formula & space group & method & net spin moment [μB per atom] \\
\hline
Rb2TeI6 & Fm-3m & r²SCAN+rVV10 & 0.0 \\
CuKO & I4/mmm, No. 139 & r²SCAN+rVV10 & 0.0 \\
Sn2Co2Th & I4/mmm, No. 139 & r2SCAN & 0.4 \\
ReTaO6 & R-3, No. 148 & r2SCAN & 0.0 \\
Ac2HAsO2 & P3m1, No. 156 & r2SCAN & 0.0 \\
Pt3BrCl5 & C2, No. 5 & rev-vdW-DF2 & 0.0 \\
yttrium(III) telluride & Cmcm, No. 63 & r2SCAN & 0.0 \\
Co2ReO6 & P42/mnm & r2SCAN & 0.0 \\